DFT results

optB88-vdW gives Al3RhSn2Y3 (P31m) a density of states within about 0.4 eV of the Fermi level of 0.350 states/eV per atom.